phenacite-type Zn2GeO4, neutral O vacancy (site 3 of 4), cell size N_atoms = 42; HSE06 hybrid DFT; calculated widest gap near the Fermi level 3.109 eV; calculated gap between filled and empty levels 3.109 eV; vs experiment: undoped Zn2GeO4 (R-3): band gap = 4.68 eV
NaCl-type GaN; rev-vdW-DF2; calculated widest gap near the Fermi level 0.543 eV; calculated gap between filled and empty levels 0.543 eV; vs experiment: GaN (P63mc): band gap = 3.4 eV (bulk)
rhombohedral K3CuC4N4 in R3c, no. 161, neutral K interstitial, cell size N_atoms = 48; DD-r²SCANH; calculated widest gap near the Fermi level 5.605 eV; calculated gap between filled and empty levels 1.563 eV; net spin moment of the cell 1 μB; largest spin moment on one atom 0.060 μB
trigonal Na2SO3 in P-3, no. 147; TPSS; calculated widest gap near the Fermi level 5.183 eV; calculated gap between filled and empty levels 5.183 eV
Ba3MgTa2O9 in P-3m1; HSE06 hybrid DFT; calculated widest gap near the Fermi level 4.885 eV; calculated gap between filled and empty levels 4.885 eV
orthorhombic Cd4Zn3Te7 in Imm2, no. 44, Hg-for-Cd substitution (site 4 of 4), 1 out of 8; DD-r²SCANH; calculated widest gap near the Fermi level 1.598 eV; calculated gap between filled and empty levels 1.598 eV
orthorhombic Ca2SnS4 in Ama2, no. 40, neutral Sn vacancy, cell size N_atoms = 28; r2SCAN meta-GGA; calculated widest gap near the Fermi level 1.549 eV; calculated gap between filled and empty levels 1.549 eV; vs experiment: undoped Ca2SnS4 (orthorhombic): band gap = 2.32 eV
monoclinic RuAsSe in P21, no. 4, C-for-As substitution (site 1 of 2), 1 out of 12; r2SCAN meta-GGA; calculated widest gap near the Fermi level 0.573 eV; calculated gap between filled and empty levels 0.153 eV
rhombohedral SiGe in R3, no. 146; N12-SX; calculated widest gap near the Fermi level 1.144 eV; calculated gap between filled and empty levels 1.144 eV; vs experiment: Si0.5Ge0.5 (alloy, amorphous): optical gap = 1.45 eV (film, hydrogenated a-Si,Ge:H, about 50 at.% Ge, glow discharge, Tauc plot)
orthorhombic CuGaSiO4 in I212121, no. 24, neutral O vacancy (next to 1 Ga and 1 Si), cell size N_atoms = 28; r2SCAN meta-GGA; calculated widest gap near the Fermi level 1.043 eV; calculated gap between filled and empty levels 1.043 eV
rhombohedral RbHS in R3m, no. 160, neutral Rb vacancy, cell size N_atoms = 36; HSE06 hybrid DFT (remark: doubtful: the run may have ended in a false, metastable or unconverged electronic or spin state); calculated widest gap near the Fermi level 4.213 eV; calculated gap between filled and empty levels 0.000 eV
cubic HfVF6 in Fm-3m, no. 225, Ti-for-vanadium substitution, 1 out of 4; HSE06 hybrid DFT (remark: doubtful: the run may have ended in a false, metastable or unconverged electronic or spin state); calculated widest gap near the Fermi level 2.124 eV; calculated gap between filled and empty levels 2.124 eV; net spin moment of the cell 7 μB
ilmenite-type LiNbO3 in R-3, Sn substituting for Li, 1 in 8; HSE06 hybrid DFT; calculated widest gap near the Fermi level 2.398 eV; calculated gap between filled and empty levels 1.358 eV; net spin moment of the cell 1 μB; largest spin moment on one atom 0.464 μB; vs experiment: undoped LiNbO3 (trigonal, R3c): band gap = 4.2 eV (single crystal)
rhombohedral Fr3Cu3As2 in R-3m, no. 166; DD-r²SCANH; calculated widest gap near the Fermi level 2.281 eV; calculated gap between filled and empty levels 2.281 eV
rhombohedral MgHg2ZnS4 in R3m, no. 160, Au-for-Zn substitution, 1 out of 4; DFT (PBEsol) (remark: doubtful: the moment doesn't fit the electron count, so bands are partly filled on this k-mesh); calculated widest gap near the Fermi level 0.299 eV; calculated gap between filled and empty levels 0.000 eV
rhombohedral CrGaB2O6 in R-3, no. 148, Zn-for-B substitution, 1 out of 8; LAK; calculated widest gap near the Fermi level 2.720 eV; calculated gap between filled and empty levels 0.000 eV